Calculated properties

We ran r²SCAN+rVV10 on the band of the skeletal bend at Zr bonded to three N and two O (mixed with the torsion of CH3 bonded to N; skeletal bend at N bonded to two C and Zr; one mode per cell) at the reacting site after the step Hf-O-H* + Zr(NMe2)4 → Hf-O-Zr(NMe2)3* + HNMe2 (earlier: HfCl4 binds at O-H and loses Cl as HCl, then H2O replaces the grafted group's Cl with OH, releasing HCl (three times)) on (101) surface of α-cristobalite SiO₂ with 4.9 Q³ silanols/nm² (1.6 nm² per periodic cell) (remark: not checked against measurements; the product may have lower forms; less sure, as it couples to atoms that were held) and found that its out-of-plane IR intensity per cell is 0.4 km/mol.